Calculated properties

compound & symmetry & case & theory & remark & formation energy relative to that of B's most stable site (extreme Si-rich limit, where a native defect costs no energy) [eV] \\
\hline
VSi2 & P6222 & B on Si's site & RPBE & not checked against measurements & 1.23 \\
molybdenum disilicide & I4/mmm & boron displaced off-center from the molybdenum lattice site & PBEsol & not checked against measurements; only metastable, as the same atoms are lower as a pair & 0.55 \\